Computed values

Ag4TeSeS4 (Cm)
functional: DFT-PBEsol
density of states within about 0.4 eV of the Fermi level: 0.450 states/eV per atom

(110)-oriented tetragonal Al3 Co4 Fe1 surface (P4/mmm, #123), 4.0 Å film
functional: DFT-HSE06
remark: doubtful: it includes the strain energy of another functional's geometry
surface energy: 1.97 J/m2

Cd3Hg2S2Te3 (Cm), (010) surface, 4.4 Å film
functional: DFT-r2SCAN
ionization energy: 5.69 eV

Y5PdCu4 (P4/mmm), (110) surface, 7.3 Å film
functional: DFT-r2SCAN
density of states within about 0.2 eV of the Fermi level: 0.805 states/eV per atom

ZrSn3S5Te3 (P3m1), As substituting for S (site 1 of 5), 1 in 15
functional: r²SCAN+D3(BJ)
density of states within about 0.4 eV of the Fermi level: 0.236 states/eV per atom

trigonal C1 Cu1 Nb2 S2 (P3m1, #156), substitutional Ta impurity at the Nb site (3-fold site), 1 in 8
functional: PBEsol+DMFT
largest lasting moment of a d shell in the paramagnet: 0.107 μB
largest instantaneous moment of a d shell: 1.675 μB

(11-20)-oriented trigonal Al4 N3 P1 surface (P3m1, #156), 4.9 Å film
functional: optB88-vdW
remark: doubtful: it includes the strain energy of another functional's geometry
surface energy: 1.39 J/m2

tetragonal Bi1 Cu1 In6 (P4/mmm, #123)
functional: DFT-r2SCAN
volume: 25.0 Å³/atom